compound; case; theory; remark; instantaneous slab kinetic energy (t = 180.9 fs) [eV]; instantaneous slab kinetic energy (t = 223.4 fs) [eV]
clean Si(100) surface with the p(2×2) buckled-dimer reconstruction; one impact of a neutral 25 eV Ar atom, incidence angle 75° to the normal, impact parameters 1.56 Å (Si, at the top) and 1.55 Å (Si, 0.7 Å below the top), 0 K, depth zero at the highest host atom, positive inward, negative outward; r2SCAN molecular dynamics; one trajectory, not a mean; 1.83; 2.06